compound & symmetry & case & theory & remark & result \\
\hline
rhombohedral AgAlAu & R3m & - & PET-OMAD-S (machine-learned potential) & - & volume 16 A^3/atom \\
monoclinic Br$_6$K$_5$Rb & C2/m & - & DFT (PBEsol) & without LO-TO splitting & highest optical phonon frequency at Γ 138 cm⁻¹ \\
trigonal Mo$_2$Nb$_2$SSe$_7$ & P3m1 & - & DFT-LDA & - & N(E) within ~0.4 eV of E$_F$ 0.388 states/eV per atom \\
2H-CSi & P6$_3$mc & starting from the wurtzite structure & r2SCAN meta-GGA & doubtful: it includes the strain energy of another functional's geometry & energy relative to the R3m phase 3.98 meV atom⁻¹ \\